First-principles data

When a single Hf adatom at an A step (with a square microfacet) of Ir(111) is calculated with PBEsol (remark: the same calculation in r2SCAN+rVV10 missed its lab check on barriers), the upper-terrace surface diffusion activation energy, hop mechanism is 0.447 eV, the step-edge diffusion barrier (hopping along the step's foot) is 0.672 eV, the downhill hopping barrier across the step, from the upper edge is 0.956 eV, the ES barrier for descent by hopping, E_saddle(step) − E_saddle(terrace) is 0.641 eV, the downhill exchange barrier at the step, from the upper edge is 0.832 eV and the ΔEES for the exchange mechanism, ETS(descent) − ETS(terrace) is 0.516 eV.

When one adsorbed iron atom at a step with a triangular microfacet (B type) on the (111) surface of rhodium is calculated with RPBE (remark: the same calculation in r2SCAN+rVV10 missed its lab check on barriers), the upper-terrace surface diffusion activation energy, hop mechanism is 0.184 eV, the step-edge diffusion barrier (hopping along the step's foot) is 0.407 eV, the downhill hopping barrier across the step, from the upper edge is 0.602 eV, the ES barrier for descent by hopping, E_saddle(step) − E_saddle(terrace) is 0.484 eV, the downhill exchange barrier at the step, from the upper edge is 0.358 eV and the ΔEES for the exchange mechanism, ETS(descent) − ETS(terrace) is 0.240 eV.

We ran RPBE on a single Fe adatom at a B step (with a triangular microfacet) of Cu(111) (remark: the same calculation in r2SCAN+rVV10 missed its lab check on barriers) and found that its upper-terrace surface diffusion activation energy, hop mechanism is 0.041 eV, its step-edge diffusion barrier (hopping along the step's foot) is 0.379 eV, its downhill hopping barrier across the step, from the upper edge is 0.560 eV, its ES barrier for descent by hopping, E_saddle(step) − E_saddle(terrace) is 0.512 eV, its downhill exchange barrier at the step, from the upper edge is 0.119 eV and its ΔEES for the exchange mechanism, ETS(descent) − ETS(terrace) is 0.070 eV.

We ran r2SCAN+rVV10 on a single W adatom at a close-packed step of V(110) (remark: this method missed its lab check on barriers; the adatom is metastable, as it's lower once it enters or rearranges the surface) and found that its upper-terrace surface diffusion activation energy, hop mechanism is 0.307 eV, its downhill hopping barrier across the step, from the upper edge is 2.141 eV, its ES barrier for descent by hopping, E_saddle(step) − E_saddle(terrace) is 2.154 eV, its downhill exchange barrier at the step, from the upper edge is 0.059 eV and its ΔEES for the exchange mechanism, ETS(descent) − ETS(terrace) is 0.072 eV.

We ran RPBE on one adsorbed tantalum atom at a step with a triangular microfacet (B type) on the (0001) surface of hafnium (remark: the same calculation in r2SCAN+rVV10 missed its lab check on barriers; the adatom is metastable, as it's lower once it enters or rearranges the surface) and found that its upper-terrace surface diffusion activation energy, hop mechanism is 0.048 eV, its step-edge diffusion barrier (hopping along the step's foot) is 0.133 eV, its downhill exchange barrier at the step, from the upper edge is 0.083 eV and its ΔEES for the exchange mechanism, ETS(descent) − ETS(terrace) is 0.051 eV.

We ran RPBE on one adsorbed gold atom at a step with a triangular microfacet (B type) on the (111) surface of palladium (remark: the same calculation in r2SCAN+rVV10 missed its lab check on barriers; the slab's magnetism may be an artefact) and found that its upper-terrace surface diffusion activation energy, hop mechanism is 0.103 eV, its step-edge diffusion barrier (hopping along the step's foot) is 0.390 eV, its downhill hopping barrier across the step, from the upper edge is 0.369 eV, its ES barrier for descent by hopping, E_saddle(step) − E_saddle(terrace) is 0.213 eV, its downhill exchange barrier at the step, from the upper edge is 0.399 eV and its ΔEES for the exchange mechanism, ETS(descent) − ETS(terrace) is 0.243 eV.

When one adsorbed niobium atom at a step with a triangular microfacet (B type) on the (0001) surface of ruthenium is calculated with RPBE (remark: the same calculation in r2SCAN+rVV10 missed its lab check on barriers), the upper-terrace surface diffusion activation energy, hop mechanism is 0.466 eV, the step-edge diffusion barrier (hopping along the step's foot) is 0.502 eV, the downhill hopping barrier across the step, from the upper edge is 0.885 eV, the ES barrier for descent by hopping, E_saddle(step) − E_saddle(terrace) is 0.624 eV, the downhill exchange barrier at the step, from the upper edge is 0.482 eV and the ΔEES for the exchange mechanism, ETS(descent) − ETS(terrace) is 0.222 eV.

We ran r2SCAN+rVV10 on a single Pd atom adsorbed at a close-packed step of Ni(100) (remark: this method missed its lab check on barriers) and found that its upper-terrace surface diffusion activation energy, hop mechanism is 0.753 eV, its step-edge diffusion barrier (hopping along the step's foot) is 0.396 eV, its downhill hopping barrier across the step, from the upper edge is 1.322 eV, its ES barrier for descent by hopping, E_saddle(step) − E_saddle(terrace) is 0.569 eV, its downhill exchange barrier at the step, from the upper edge is 0.975 eV and its ΔEES for the exchange mechanism, ETS(descent) − ETS(terrace) is 0.222 eV.

We ran PBEsol on a single Zn adatom at an A step (with a square microfacet) of Au(111) (remark: the same calculation in r2SCAN+rVV10 missed its lab check on barriers) and found that its upper-terrace surface diffusion activation energy, hop mechanism is 0.119 eV, its step-edge diffusion barrier (hopping along the step's foot) is 0.548 eV, its downhill hopping barrier across the step, from the upper edge is 0.190 eV, its ES barrier for descent by hopping, E_saddle(step) − E_saddle(terrace) is -0.038 eV, its downhill exchange barrier at the step, from the upper edge is 0.126 eV and its ΔEES for the exchange mechanism, ETS(descent) − ETS(terrace) is -0.103 eV.

We ran PBEsol on one adsorbed tin atom at a step with a triangular microfacet (B type) on the (111) surface of silver (remark: the same calculation in r2SCAN+rVV10 missed its lab check on barriers; the adatom is metastable, as it's lower once it enters or rearranges the surface) and found that its upper-terrace surface diffusion activation energy, hop mechanism is 0.045 eV, its step-edge diffusion barrier (hopping along the step's foot) is 0.360 eV, its downhill hopping barrier across the step, from the upper edge is 0.572 eV, its ES barrier for descent by hopping, E_saddle(step) − E_saddle(terrace) is 0.520 eV, its downhill exchange barrier at the step, from the upper edge is 0.007 eV and its ΔEES for the exchange mechanism, ETS(descent) − ETS(terrace) is -0.046 eV.

When a single In atom adsorbed at a close-packed step of Mo(110) is calculated with PBEsol (remark: the same calculation in r2SCAN+rVV10 missed its lab check on barriers), the upper-terrace surface diffusion activation energy, hop mechanism is 0.258 eV, the step-edge diffusion barrier (hopping along the step's foot) is 0.291 eV, the downhill hopping barrier across the step, from the upper edge is 0.607 eV, the ES barrier for descent by hopping, E_saddle(step) − E_saddle(terrace) is 0.452 eV, the downhill exchange barrier at the step, from the upper edge is 1.139 eV and the ΔEES for the exchange mechanism, ETS(descent) − ETS(terrace) is 0.984 eV.

When a single Ag adatom at an A step (with a square microfacet) of Ti(0001) is calculated with RPBE (remark: the same calculation in r2SCAN+rVV10 missed its lab check on barriers), the upper-terrace surface diffusion activation energy, hop mechanism is 0.047 eV, the step-edge diffusion barrier (hopping along the step's foot) is 0.175 eV, the downhill hopping barrier across the step, from the upper edge is 0.452 eV, the ES barrier for descent by hopping, E_saddle(step) − E_saddle(terrace) is 0.469 eV, the downhill exchange barrier at the step, from the upper edge is 0.683 eV and the ΔEES for the exchange mechanism, ETS(descent) − ETS(terrace) is 0.699 eV.

We ran PBEsol on one adsorbed cobalt atom at a step with a triangular microfacet (B type) on the (0001) surface of osmium (remark: the same calculation in r2SCAN+rVV10 missed its lab check on barriers) and found that its upper-terrace surface diffusion activation energy, hop mechanism is 0.402 eV and its step-edge diffusion barrier (hopping along the step's foot) is 0.559 eV.

When a single Mn adatom at a B step (with a triangular microfacet) of Pt(111) is calculated with PBEsol (remark: the same calculation in r2SCAN+rVV10 missed its lab check on barriers), the upper-terrace surface diffusion activation energy, hop mechanism is 0.174 eV, the step-edge diffusion barrier (hopping along the step's foot) is 0.339 eV, the downhill hopping barrier across the step, from the upper edge is 0.500 eV, the ES barrier for descent by hopping, E_saddle(step) − E_saddle(terrace) is 0.386 eV, the downhill exchange barrier at the step, from the upper edge is 0.588 eV and the ΔEES for the exchange mechanism, ETS(descent) − ETS(terrace) is 0.474 eV.

When a single Mn adatom at a B step (with a triangular microfacet) of Al(111) is calculated with r2SCAN+rVV10 (remark: this method missed its lab check on barriers; the adatom is metastable, as it's lower once it enters or rearranges the surface; it may sink or react before it hops), the upper-terrace surface diffusion activation energy, hop mechanism is 0.071 eV, the step-edge diffusion barrier (hopping along the step's foot) is 0.445 eV, the downhill hopping barrier across the step, from the upper edge is 0.269 eV, the ES barrier for descent by hopping, E_saddle(step) − E_saddle(terrace) is 0.261 eV, the downhill exchange barrier at the step, from the upper edge is 0.011 eV and the ΔEES for the exchange mechanism, ETS(descent) − ETS(terrace) is 0.003 eV.

When a single Bi adatom at an A step (with a square microfacet) of Re(0001) is calculated with PBEsol (remark: the same calculation in r2SCAN+rVV10 missed its lab check on barriers), the upper-terrace surface diffusion activation energy, hop mechanism is 0.070 eV, the step-edge diffusion barrier (hopping along the step's foot) is 0.717 eV, the downhill hopping barrier across the step, from the upper edge is 0.336 eV and the ES barrier for descent by hopping, E_saddle(step) − E_saddle(terrace) is 0.363 eV.